CsLiN$_{2}$H$_{4}$S$_{2}$O$_{6}$ in P$\bar{1}$; DFT (r2SCAN); gap slope with pressure 207 meV/GPa; computed gap slope with log volume -3.39 eV; computed least direct gap slope with log volume -4.82 eV; hydrostatic bulk modulus 16.4 GPa
spiroffite (Mn$_{2}$Te$_{3}$O$_{8}$); r²SCAN+U; gap slope with pressure -107 meV/GPa; computed gap slope with log volume 4.64 eV; log moment slope with log volume 0.06; hydrostatic bulk modulus 43.5 GPa
AgBiF$_{5}$ in C2/c; DFT (r2SCAN); gap slope with pressure -23.9 meV/GPa; computed gap slope with log volume 1.36 eV; computed least direct gap slope with log volume 0.97 eV; log moment slope with log volume 0.29; hydrostatic bulk modulus 56.9 GPa
TaS$_{4}$ in C2/c; r²SCAN+rVV10; gap slope with pressure -182 meV/GPa; computed gap slope with log volume 3.23 eV; computed least direct gap slope with log volume 3.05 eV; hydrostatic bulk modulus 17.8 GPa